First-principles data

- clean (0001) face of Al2O3 in the alpha phase, surface Al atom (bonded to 5 O; 1.5 Å below the adsorbate-free surface's top heavy atom; one of 2 alike) beside the adsorbed product of the step HfCl3* → HfCl2* + Cl* (earlier: HfCl4 dissociates at its bond to Cl), coverage = 0.73/nm2: HSE06 ΔSCF on r²SCAN+rVV10 geometries (remark: its lab check passed, but had no case like this; its calibration, in a metal, may not carry over; the product may have lower forms) core-level Al 2p3/2 binding energy (from the vacuum level of the adsorbate-free surface, calibrated to one measured line) 78.80 eV